Ga4AlB3N4As4 in P3m1, #156 / r²SCAN+rVV10 (remark: doubtful: it includes the strain energy of another functional's geometry) / excess enthalpy over a mechanical mixture of P3m1 GaAlNAs and P3m1 GaBNAs: 49.54 meV per atom
Ga4Al3BN4As4 in P3m1, #156 / PBE (remark: doubtful: it includes the strain energy of another functional's geometry) / excess enthalpy over a mechanical mixture of P3m1 GaAlNAs and P3m1 GaBNAs: 33.41 meV per atom
Ga2AlBN2As2 in Pm, #6 / WC (remark: doubtful: it includes the strain energy of another functional's geometry) / excess enthalpy over a mechanical mixture of P3m1 GaAlNAs and P3m1 GaBNAs: 46.66 meV per atom